{"formula": "Ir₄ZnGa₃", "sg": "No. 166", "xc": "PET-OMat-S (machine-learned potential)", "min. optical phonon freq. at Γ (imag. as negative) [cm^-1]": 90.89}
{"formula": "TaPd2Ni", "sg": "I4/mmm", "xc": "hybrid DFT (HSE06)", "min. optical phonon freq. at Γ (imag. as negative) [cm^-1]": 124.5}
{"formula": "Ta₂TiGe₃C₆", "sg": "No. 156", "xc": "PET-MAD-S 1.6 (machine-learned potential)", "min. optical phonon freq. at Γ (imag. as negative) [cm^-1]": 54.01}
{"formula": "BaHfTa₂O₈", "sg": "No. 164", "xc": "CHGNet 0.3.0 (machine-learned potential)", "min. optical phonon freq. at Γ (imag. as negative) [cm^-1]": -67.42}
{"formula": "TiRhAuSn", "sg": "No. 216", "xc": "DFT (PBEsol)", "min. optical phonon freq. at Γ (imag. as negative) [cm^-1]": 46.77}
{"formula": "CoAu2In2", "sg": "P-3m1", "xc": "PET-OMat-S (machine-learned potential)", "min. optical phonon freq. at Γ (imag. as negative) [cm^-1]": 38.70}
{"formula": "ThCr₂Ge₂", "sg": "No. 139", "xc": "MACE-MPA-0 (machine-learned potential)", "min. optical phonon freq. at Γ (imag. as negative) [cm^-1]": 57.14}
{"formula": "Al3In3Sb4As2", "sg": "P3m1", "xc": "DFT (PBEsol)", "min. optical phonon freq. at Γ (imag. as negative) [cm^-1]": 24.84}
{"formula": "Ba₂GaTaO₆", "sg": "No. 139", "case": "keeping the Sr₂GaTaO₆ lattice", "xc": "DFT (PBEsol)", "min. optical phonon freq. at Γ (imag. as negative) [cm^-1]": 138.6, "mean high-frequency relative permittivity": 4.871, "n_avg (long-wavelength limit, mean over directions)": 2.207, "double refraction (n_e − n_o)": 0.002}
{"formula": "Ta₈Nb₂CrMo", "sg": "No. 139", "xc": "SevenNet-0 (machine-learned potential)", "min. optical phonon freq. at Γ (imag. as negative) [cm^-1]": 45.86}
{"formula": "Cu₂Sn₂P₃Sb", "sg": "No. 5", "xc": "MACE-MPA-0 (machine-learned potential)", "min. optical phonon freq. at Γ (imag. as negative) [cm^-1]": 64.34}
{"formula": "Zn₇Ni", "sg": "No. 225", "xc": "DFT (PBEsol)", "min. optical phonon freq. at Γ (imag. as negative) [cm^-1]": 103.6}
{"formula": "Ca₄Ti₃O₁₀", "sg": "No. 139", "xc": "SevenNet-0 (machine-learned potential)", "min. optical phonon freq. at Γ (imag. as negative) [cm^-1]": -105.6}
{"formula": "RbUO3Cl", "sg": "P21/m", "xc": "DFT (r2SCAN)", "min. optical phonon freq. at Γ (imag. as negative) [cm^-1]": 38.59, "mean high-frequency relative permittivity": 3.321, "n_avg (long-wavelength limit, mean over directions)": 1.822}
{"formula": "Al2Mo5", "sg": "C2/m", "xc": "DFT (PBEsol)", "min. optical phonon freq. at Γ (imag. as negative) [cm^-1]": 123.8}
{"formula": "Zr3RuSi3", "sg": "C2/m", "xc": "PET-OMat-S (machine-learned potential)", "min. optical phonon freq. at Γ (imag. as negative) [cm^-1]": 92.15}